Computed values

DFT-r2SCAN predicts that an H atom (neighbours Ga at 1.57 Å (which has 3 O); nearest O at 2.37 and 2.68 Å) at interstitial H (charge -1; as H on metal; nearest metals Ga at 1.6 Å, Ga at 2.3 Å, In at 2.5 Å, Ga at 3.0 Å and Ga at 3.2 Å) in a-InGaZnO4 obtained at a quenching rate of 270 K ps⁻¹ (remark: such values missed their lab check, which had only other elements; a learned potential made the glass; usually not the lowest form at this charge) has a ²H quadrupole coupling C_Q (eQV_zz/h) of 0.074 MHz and a quadrupolar asymmetry parameter ηQ of 0.16.